Calculated properties

MgFeNi2C in P4/mmm (-1.5% strain along [100], no Poisson relaxation) was studied in r²SCAN, where its net spin moment equals 0.4 μ_B/atom.

Within GGA-PBEsol, TaNiTi2 in P4/mmm is found to have a ΘD (elastic) of 264.5 K.

Cd2Zn3O5 in R-3m was studied in GGA-PBEsol, where its V/N equals 11 Å³/atom.

Within LDA, Pb5S3Se2 in R-3m (-1.5% [0001] uniaxial strain) is found to have an energy difference ΔE with respect to the unstrained lattice of 0.965 meV/atom and a uniaxial stress (tension positive) of -0.765 GPa.

Mg6ZrSn in Amm2 was studied in PET-OMat-S (machine-learned potential), where its ΔEf equals 0.0 eV/atom.

Within MACE-MPA-0 (machine-learned potential), In3AlAsP3 in Pmm2 (remark: without LO-TO splitting) is found to have a top zone-centre optical mode of 388 cm-1.

Within r²SCAN, Na2NiO2 in R-3m (remark: without LO-TO splitting) is found to have a top zone-centre optical mode of 450 cm-1.

Within MEAM (force field), CoNi5 in P4/mmm (-1.6% [110] uniaxial strain) is found to have a V/N of 11 Å³/atom.